Computed values

amorphous-phase Hf2Si2O5N2, reaction Si-N + H2O → Si-OH + H-N of one molecule with one Si-N bond, at one 1.69 Å bond picked as typical, with the attacked Si bonded to 3 O and 1 N, and the leaving N to 2 Si and 1 Hf at angles of 121° and 139° to the bond by r2SCAN+rVV10 (remark: this method missed its lab check on reaction energies; a learned potential made the glass; other bonds change too; the search is unsure in glasses with a metal; the attacked bond doesn't fully break) → free energy of reaction (each gas at 1 bar, 25 °C) 0.85 eV, free energy of reaction (each gas at 1 bar, 400 °C) 1.50 eV, free energy of reaction (each gas at 1 bar, 900 °C) 2.33 eV
the reaction Al(C2H5)3Br* → Al(C2H5)3* + Br* on Al-terminated γ-TiAl(110) by harmonic transition-state theory on rev-vdW-DF2 (remark: this method missed its lab check on barriers) → log10 of the forward rate constant in s⁻¹ (200 °C) 8.5, log10 of the forward rate constant in s⁻¹ (300 °C) 9.3, log10 of the forward rate constant in s⁻¹ (400 °C) 9.9, log10 of the backward rate constant in s⁻¹ (300 °C, per site at unit coverages) 9.1
amorphous In-Ga-Zn oxide (In:Ga:Zn = 1:1:4), O atom (bonded to 1 Ga and 2 Zn; 2.91 Å from the defect) at an O vacancy holding two H (charge +2; as one H on metal and a hydroxyl; the missing O was bonded to 2 Ga and 1 Zn; nearest metals Ga at 1.8 Å, Zn at 1.9 Å, Ga at 2.0 Å, Ga at 3.2 Å and Ga at 3.4 Å) by HSE06 on r2SCAN geometries (remark: such values missed their lab check; a learned potential made the glass; the sign means little, as η is near 1) → quadrupole coupling C_Q of ¹⁷O -4.47 MHz
a-SiO2 with an OH site density of 4.1 sites/nm², full inhibitor layer of chlorotrimethylsilane (bound by SiMe3Cl + H* → SiC3H9* + HCl), in-plane cell area 1.45 nm², areal density of 2.8 molecules/nm² by rev-vdW-DF2//r2SCAN+rVV10 (remark: r2SCAN+rVV10 missed its lab check on layers' densities and losses; one patch of a glass that a learned potential made; the slab has a lower form; this layer may not form) → mean reaction energy per molecule -0.14 eV, reaction energy of putting back the most weakly held molecule 0.13 eV
the gas-phase reaction GeH4 + H2O → GeH3(OH) + H2 by ωB97M-V//PBE0-D3(BJ) (remark: not checked against measurements; the barrier from the reactants' complex may be much higher) → activation enthalpy at 298 K (one step, from separated reactants) 195.8 kJ/mol, Gibbs energy of activation at 298 K and 1 bar (one step, from separated reactants) 231 kJ/mol, Gibbs energy of activation at 500 K and 1 bar (one step, from separated reactants) 255 kJ/mol, Gibbs energy of activation at 700 K and 1 bar (one step, from separated reactants) 278 kJ/mol
metathesis reaction CrO2Cl2 + Zn(C2H5)2 → CrO2(C2H5)Cl + Zn(C2H5)Cl in the gas phase by r2SCAN-D4//ωB97X-D3(BJ) (remark: not checked against measurements) → activation enthalpy at 298 K (from separated reactants, singlet path) 2.2 kJ/mol
Co(CO)2(NO)···CH3OH precursor complex on the gas-phase oxidative-addition pathway to CoH(CH3O)(CO)2(NO), in the singlet electronic state by PW6B95-D3(BJ)//ωB97X-D3(BJ) (remark: not checked against measurements; spin-contaminated) → enthalpy at 298 K relative to the separated reactants -55.7 kJ/mol
neutral Ag atom interacting with a neutral Os atom in vacuum, lowest electronic state found, relative to the separated-atom limit by scalar-relativistic CCSD(T) (remark: not checked against measurements; lacks spin-orbit coupling, which matters here) → interaction energy (1.1 Å apart) 163.6 eV, interaction energy (1.2 Å apart) 104.3 eV, interaction energy (1.3 Å apart) 67.24 eV, interaction energy (1.4 Å apart) 43.40 eV, interaction energy (1.5 Å apart) 28.17 eV, interaction energy (1.6 Å apart) 18.40 eV
one Au atom on free-standing monolayer 1H-MoS2 with a 21.8° tilt boundary of pentagons and heptagons, with S-S bonds, at its deepest site by r2SCAN+rVV10 (remark: the spin state depends on the k-mesh) → Hirshfeld moment of Au 0.00 μB, net spin moment 3 μB
Ag [Fm-3m], unsupported 3.05-nm-thick nanosheet with (110) faces, made, at 300 K, for charge transport in the [1-10] direction in a slab of 21 atomic planes by PBEsol + non-self-consistent spin-orbit coupling on rescaled r2SCAN geometries (remark: not checked against measurements) → ballistic conductance per width (Fermi level shifted by -0.2 eV) 35.0 G₀/nm, ballistic conductance per width (Fermi level shifted by -0.1 eV) 35.5 G₀/nm, ballistic conductance per width (Fermi level shifted by +0.1 eV) 36.7 G₀/nm, ballistic conductance per width (Fermi level shifted by +0.2 eV) 37.3 G₀/nm
aqueous reaction H13FSi9 (SMILES F[Si]12[SiH2][SiH]3[SiH2][SiH]([SiH2][SiH]1[SiH2]3)[SiH2]2) + H2O2 → H13FOSi9 (SMILES F[Si]12O[SiH2][SiH]3[SiH2][SiH]([SiH2][SiH]1[SiH2]3)[SiH2]2) + H2O, pure water as a continuum only, non-dissociated solutes at 1 mol/L by DLPNO-CCSD(T)/CBS//B3LYP-D4 plus ωB97M-V/SMD solvation (remark: checked against only a few measurements) → Gibbs energy of reaction at 25 °C -514.0 kJ/mol
amorphous InGaZnO4, Zn atom (bonded to 4 O; 3.26 Å from the defect) at an O vacancy holding two H (charge +2; as one H on metal and a hydroxyl; the missing O was bonded to 1 In and 2 Ga; nearest metals Ga at 1.9 Å, Ga at 2.1 Å, In at 2.3 Å, Zn at 2.9 Å and Zn at 3.1 Å) by r2SCAN meta-GGA (remark: not checked against measurements; a learned potential made the glass; includes a lasting rearrangement of the glass; without the cell's charged background, about 0.2 eV higher per unit of positive charge; with the core hole its sign may differ) → initial-state Zn 1s binding-energy shift (relative to its element's mean in the defect-free film) 0.22 eV, initial-state Zn 1s binding-energy shift (relative to the same atom without the defect) 0.13 eV
the fcc Ir(111) / 4 atomic planes of W2N (fcc metal with ordered N in half of its octahedral holes)(001) / fcc Ir(111) junction, listed from the bottom up, matched at 15:5:15 surface cells, strained by up to 2.8%, each crystal's close-packed rows turned from the last one's by 4° then 4°, the two leads aligned by r2SCAN meta-GGA (remark: an idealized interface; a layer is distorted or partly rebuilt) → interlayer spacing (between the lower Ir and the W2N) 2.44 Å, shortest Ir-N distance (between the lower Ir and the W2N) 2.82 Å, shortest Ir-W distance (between the lower Ir and the W2N) 2.45 Å
the reaction Si3H8* → SiH3SiH2SiH2* + H* on Ni/Si-terminated NiSi(010) (axes b < a < c) by RPBE//rev-vdW-DF2 (remark: not checked against measurements; an adsorbate has partly split) → reaction energy (each species adsorbed separately) -0.50 eV
(001) facet of monoclinic HfO2 hydroxylated to 7.6 bridging OH sites per nm², band of the antisymmetric Hf-O stretch of O bonded to three Hf (mixed with the bend of OH bonded to three Hf; skeletal bend at Hf bonded to three Cl and three O; the 2nd highest in wavenumber of 3 such; one mode per cell) at the reacting site after the step O-H* + HfCl4 → O-HfCl3* + HCl, 1.1 nm² supercell by rev-vdW-DF2 (remark: not checked against measurements; the product may have lower forms; less sure, as it couples to atoms that were held) → infrared intensity (per cell, field normal to the surface) 2.4 km/mol
regular Si-Si bond with added 2 H near the interface of nitrided SiO2 on Si(001), in the silicon, 1.2 Å away from interface 1 by r2SCAN meta-GGA (remark: one site in one model; not checked against measurements) → passivation reaction energy (negative if exothermic) exchanging atoms with H2 molecules (Fermi level at mid-gap of Si) -0.23 eV
the aqueous cleavage of the Si-C bond of SiF3-CH3 (a cluster model of a low-k organosilicate) by acid hydrolysis with H3O⁺, 2 further explicit waters, etchant at 1 mol/L, associative path by PBE0-D3(BJ)/SMD//B3LYP-D4 (remark: this method missed its lab check; in ωB97M-V/SMD it lies below a neighboring minimum, so is no barrier from that side; probably too high, as the hydronium must stay beside the bond) → Gibbs energy of the first transition state relative to the separated reactants (Si-O forms, 25 °C) 65.3 kJ/mol
gaseous MoHF3, name: trifluorohydridomolybdenum by ωB97X-D3(BJ) → Mo-H distance 1.651 Å, Mo-F distance (center to ligand) 1.845 Å, F-Mo-F angle 118 degrees, F-Mo-H angle 98 degrees
(10-10)-oriented β-Si3N4 whose initially bare surface has lost 2 N and gained 3 O at each of 0.8 sites per nm², reaction 2 N(surface) + 3 H2O(g) → 3 O(surface) + 2 NH3(g), surface unit cell of 1.32 nm² by HSE06//r2SCAN+rVV10 (remark: not checked against measurements; a rebuilt layer, which a real surface needn't reach) → mean reaction energy (from zero up to this coverage) -6.98 eV
amorphous SiO2 with one OH group to six Si (modelled as Si36O75H6), reaction Si-OH + HCl → Si-Cl + H2O of one molecule with one Si-OH bond, at one 1.62 Å bond picked for a low product, with the attacked Si bonded to 4 O, and the leaving O to 1 H and 1 Si at an angle of 124° to the bond, with the molecule beside it, before it reacts by r2SCAN+rVV10 (remark: the glass is a bond-switching model) → Bader charge of the attacked Si 3.26 e, Bader charge of the leaving O -1.48 e, Bader charge of the molecule's Cl -0.38 e, Bader charge of the transferred H 0.39 e
diffusion of the Al self-interstitial in bulk IrAl by RPBE (remark: the same calculation in r2SCAN missed its lab check) → migration barrier 0.50 eV
gaseous NbS, name: niobium monosulfide by B2GP-PLYP-D3(BJ)//ωB97X-D3(BJ) (remark: not checked against measurements; a ground state's spin is unsure) → adiabatic electron affinity 1.07 eV, anion vertical detachment energy 1.09 eV
Cu (111), bare, full inhibitor layer of acetic acid (bound by AcOH → C2H3O2* + ½ H2), in-plane cell area 1.48 nm², areal density of 6.7 molecules/nm² by r2SCAN+rVV10 (remark: this method missed its lab check on layers' densities and losses) → mean reaction energy per molecule -0.89 eV, reaction energy of putting back the most weakly held molecule -0.86 eV
NH2/H-terminated AlN(10-10), with one NH2 per surface Al and one H per surface N, reaction N-H* + N-AlMe2* → (N)2AlMe* + CH4 (later ligand exchange; following N-H* + AlMe3 → N-AlMe2* + CH4; the grafted Al is bonded to one N and one NH2 of the surface), surface cell area 0.93 nm² by r2SCAN+rVV10 → Bader charge of the reacting Al atom at the transition state 2.45 e, Bader charge of the reacting C atom at the transition state -0.57 e